| Formula | Space group | System | experiment | Method | Remark | WF [eV] |
|---|---|---|---|---|---|---|
| monoclinic Ca2Fe2Ge2N | C2/m | (010) face, slab thickness = 7.9 Å | - | DFT (PBEsol) | - | 3.85 |
| orthorhombic SrRhZn | Pnma | (010) face, slab thickness = 9.0 Å | - | r²SCAN+D3(BJ)-ATM | - | 3.04 |
| Y4RuCu3 | - | (110) film, about 7 Å thick | - | DFT (r2SCAN) | - | 3.40 |
| Zr3In | - | (0001) film, about 10 Å thick, with Al for the outermost In | - | v2-sregTM | - | 4.11 |
| rhombohedral BaRhPd2Ga4 | R-3m | (11-20) face, slab thickness = 4.2 Å | - | DFT (PBEsol) | - | 3.85 |
| rhombohedral BaCa2Zn2Ga2 | R-3m | (11-20) face, slab thickness = 6.8 Å | - | hybrid DFT (HSE06) | - | 3.05 |
| AuAg4 | - | (110) slab, thickness ≈ 9 Å, indexed as {210} in the underlying cubic cell, Pd substituted for the outermost Ag | - | hybrid DFT (HSE06) | - | 4.36 |
| NbWMo | - | (110) slab, approximately 8 Å in thickness, {10-10}-oriented in the parent hexagonal frame, tantalum in place of the outermost tungsten | - | DFT (r2SCAN) | - | 3.78 |
| ScAu2Al | Fm-3m | (110) surface, 9.2 Å film | - | DFT (PBEsol) | - | 4.12 |
| hexagonal HfN | P63/mmc | (10-10) face, slab thickness = 5.4 Å | HfN (Fm-3m): work function 3.7 eV | vdW-DF-cx | doubtful | 3.40 |
| orthorhombic RhCo5Ni2 | Pmmn | (100) face, slab thickness = 4.0 Å | - | hybrid DFT (HSE06) | - | 4.43 |
| tetragonal Mg2AuSn | P4/mmm | (110) face, slab thickness = 11.5 Å | - | DFT (PBEsol) | - | 4.04 |